{"formula": "SnCrSbO6", "sg": "P4_2nm", "xc": "r²SCAN+U", "separation of the two highest valence bands in the VBM spin channel [eV]": 0.00}